Computed values

[PBE] (010)-oriented Pt2GeSi surface (#31), 11.6 Å slab: mean distance to the nearest neighbour = 2.467 Å, distance between the film's outermost nuclei = 10.76 Å, shortest distance between two atoms = 2.375 Å
[PBEsol] ZnO (P42/mnm), (100) surface, 5.5 Å film: mean distance to the nearest neighbour = 1.867 Å, distance between the film's outermost nuclei = 3.111 Å, shortest distance between two atoms = 1.852 Å
[PBE] (11-20)-oriented FeNi surface (#166), 7.5 Å slab: mean distance to the nearest neighbour = 2.431 Å, distance between the film's outermost nuclei = 6.236 Å, shortest distance between two atoms = 2.412 Å
[PBE] (11-20)-oriented WC-type WN surface, 8.6 Å slab: mean distance to the nearest neighbour = 2.139 Å, distance between the film's outermost nuclei = 7.049 Å, shortest distance between two atoms = 2.099 Å
[PBEsol] (100)-oriented Ni2Fe3 surface (#12), 11.3 Å slab: mean distance to the nearest neighbour = 2.359 Å, distance between the film's outermost nuclei = 9.786 Å, shortest distance between two atoms = 2.309 Å
[PBEsol] Si3C2Ge (Imm2), (100) surface, 6.2 Å film: mean distance to the nearest neighbour = 1.932 Å, distance between the film's outermost nuclei = 5.955 Å, shortest distance between two atoms = 1.809 Å
[PBE] WMo (Cmmm), (010) surface, 18.0 Å film: mean distance to the nearest neighbour = 2.709 Å, distance between the film's outermost nuclei = 15.57 Å, shortest distance between two atoms = 2.666 Å
[PBE] (010)-oriented GaIn2AsSb2 surface (#44), 20.2 Å slab: mean distance to the nearest neighbour = 2.665 Å, distance between the film's outermost nuclei = 18.39 Å, shortest distance between two atoms = 2.601 Å
[PBEsol] In2PAs, (11-20)-oriented slab, ~10 Å thick ({110} of the parent cubic lattice), outermost In replaced by Al: mean distance to the nearest neighbour = 2.581 Å, height between the outermost atoms = 7.738 Å, distance from a replaced site to the nearest atom of the rest of the film = 2.416 Å
[PBE] (110)-oriented FeRu surface (#221), 10.5 Å slab: mean distance to the nearest neighbour = 2.526 Å, distance between the film's outermost nuclei = 8.599 Å, shortest distance between two atoms = 2.466 Å
[PBEsol] (010)-oriented Ni3FeB4 surface (#38), 7.1 Å slab: mean distance to the nearest neighbour = 1.905 Å, distance between the film's outermost nuclei = 6.619 Å, shortest distance between two atoms = 1.673 Å
[PBEsol] (010)-oriented beta-NiAs2 surface, 14.4 Å slab: mean distance to the nearest neighbour = 2.310 Å, distance between the film's outermost nuclei = 13.05 Å, shortest distance between two atoms = 2.270 Å
[PBEsol] (110)-oriented beta-Y2Si2O7 surface (#12), 16.1 Å slab: mean distance to the nearest neighbour = 1.739 Å, distance between the film's outermost nuclei = 15.01 Å, shortest distance between two atoms = 1.619 Å
[PBEsol] (001)-oriented rutile-type CrO2 surface, 7.2 Å slab: mean distance to the nearest neighbour = 1.776 Å, distance between the film's outermost nuclei = 6.234 Å, shortest distance between two atoms = 1.699 Å
[PBEsol] θ-TaN (P-6m2), (11-20) surface, 4.4 Å film: mean distance to the nearest neighbour = 2.105 Å, distance between the film's outermost nuclei = 2.765 Å, shortest distance between two atoms = 2.061 Å
[PBE] (11-20)-oriented AgNi surface (#187), 5.5 Å slab: mean distance to the nearest neighbour = 2.485 Å, distance between the film's outermost nuclei = 4.360 Å, shortest distance between two atoms = 2.339 Å
[PBE] (10-10)-oriented Sn6CuAu5 surface (#164), 3.8 Å slab: mean distance to the nearest neighbour = 2.734 Å, distance between the film's outermost nuclei = 2.097 Å, shortest distance between two atoms = 2.650 Å
[r2SCAN] (100)-oriented WTiO4 surface (#119), 5.8 Å slab: mean distance to the nearest neighbour = 1.852 Å, distance between the film's outermost nuclei = 5.922 Å, shortest distance between two atoms = 1.683 Å
[PBEsol] (100)-oriented AlGa4As5 surface (#82), 9.0 Å slab: mean distance to the nearest neighbour = 2.507 Å, distance between the film's outermost nuclei = 7.847 Å, shortest distance between two atoms = 2.450 Å
[PBE] (0001)-oriented Ga3Ni2 surface (#164), 4.9 Å slab: mean distance to the nearest neighbour = 2.502 Å, distance between the film's outermost nuclei = 3.429 Å, shortest distance between two atoms = 2.492 Å
[PBE] (101)-oriented C16 NiZr2 surface (#140), 10.2 Å slab: mean distance to the nearest neighbour = 2.639 Å, distance between the film's outermost nuclei = 8.664 Å, shortest distance between two atoms = 2.546 Å
[PBE] (010)-oriented AlNi2As surface (#26), 11.4 Å slab: mean distance to the nearest neighbour = 2.356 Å, distance between the film's outermost nuclei = 10.59 Å, shortest distance between two atoms = 2.270 Å
[PBEsol] (100)-oriented MoWNb surface (#42), 4.8 Å slab: mean distance to the nearest neighbour = 2.532 Å, distance between the film's outermost nuclei = 3.030 Å, shortest distance between two atoms = 2.489 Å
[PBEsol] In8Te4Se3S, 2D sheet: mean distance to the nearest neighbour = 2.702 Å, height between the outermost atoms = 5.472 Å, lattice constant a = 8.236 Å, mean distance from Se to its 3 nearest neighbours = 2.677 Å, mean distance from S to its 3 nearest neighbours = 2.569 Å
[PBE] beta-TaNO (P21/c), (001) surface, 7.7 Å film: mean distance to the nearest neighbour = 1.953 Å, distance between the film's outermost nuclei = 7.342 Å, shortest distance between two atoms = 1.913 Å
[PBE+D3(BJ)] MoSSe (#164), 2D sheet, layer count 4: mean distance to the nearest neighbour = 2.445 Å, height between the outermost atoms = 21.88 Å, mean spacing of the layers = 6.191 Å
[PBEsol] (001)-oriented monoclinic ZrO2 surface (#14), 10.4 Å slab: mean distance to the nearest neighbour = 2.016 Å, distance between the film's outermost nuclei = 9.959 Å, shortest distance between two atoms = 1.964 Å
[PBE+D3(BJ)] MoWTe4 (#31), 2D sheet, layer count 3: mean distance to the nearest neighbour = 2.741 Å, height between the outermost atoms = 17.71 Å, mean spacing of the layers = 6.782 Å
[PBEsol] (11-20)-oriented AlInCO surface (#156), 8.5 Å slab: mean distance to the nearest neighbour = 1.940 Å, distance between the film's outermost nuclei = 7.234 Å, shortest distance between two atoms = 1.781 Å
[PBEsol] (010)-oriented MoTi3CN surface (#44), 6.3 Å slab: mean distance to the nearest neighbour = 2.018 Å, distance between the film's outermost nuclei = 4.415 Å, shortest distance between two atoms = 1.974 Å
[rev-vdW-DF2] FeC2N2S2 (#12), 2D sheet, 1L: mean distance to the nearest neighbour = 1.424 Å, height between the outermost atoms = 3.338 Å, lattice constant a = 3.600 Å, lattice constant b = 10.51 Å
[r2SCAN] (110)-oriented Mo3W2Ta2 surface (#12), 4.4 Å slab: mean distance to the nearest neighbour = 2.520 Å, distance between the film's outermost nuclei = 3.028 Å, shortest distance between two atoms = 2.460 Å